Simulation summary

- ZrAgZnC2 in I-4m2, -0.8% biaxial strain in the (001) plane: r²SCAN volume 18.7 Å³/atom
- orthorhombic Mg2PbSnS4 in No. 65: DFT-LDA volume 21.0 Å³/atom